A (311) film of AuGe2 (about 8 Å thick, with Al for the outermost Ge) was studied in DFT (PBE), where its WF equals 4.25 eV.
hexagonal Ba2ScCAs (P-6m2) was studied in PET-OMat-S (machine-learned potential), where its E_form equals -0.06 eV per atom.
tetragonal FePt3Ni2 (P4/mmm) was studied in DFT (PBEsol), where its volume per atom equals 13.0 Å³ per atom.
A neutral N vacancy (site 1 of 5) in HfZr3TiN5 (R3m) (40-atom cell) was studied in DFT-LDA, where its D(E) averaged from about 0.4 eV below to about 0.4 eV above E_F equals 0.335 states/eV per atom.
Within DFT-LDA, the (001) surface of MgC2 (I4/mmm) (14.1 Å film) is found to have an EA of 5.00 eV.
Within DFT (PBE), Pd substituting for Cu in RbCuHfN2 (P-4m2) (1 in 6) is found to have a substitution energy E_sub of 0.93 eV.
Within DFT (PBE), tetragonal KFe2As2 (I4/mmm) is found to have a magnetization M of 0.33 μ_B/atom.
Within r2SCAN meta-GGA, the orthorhombic Co2NiCu2(001) surface (Immm) (t_film = 18.6 Å) is found to have a magnetization M of 0.85 μ_B/atom.
the monoclinic CuAl3(010) surface (C2/m) (t_film = 5.6 Å) was studied in DFT (PBEsol), where its specific surface energy equals 1.16 J m⁻².
the monoclinic MgSiO3(100) surface (C2/m) (t_film = 15.5 Å) was studied in HSE06@PBE, where its ionization potential equals 7.93 eV.
rhombohedral Sc3In2N5 (R-3m) was studied in SevenNet-0 (machine-learned potential), where its c44 equals 76.70 GPa.
Within rev-vdW-DF2, tetragonal SnPb3O4 (I4mm) is found to have an a-axis lattice constant of 5.628 Å, a c-axis lattice parameter of 10.01 Å, a density of 8.429 g/cm³, an average nearest-neighbour interatomic distance of 2.266 Å and an average interlayer spacing of 5.003 Å.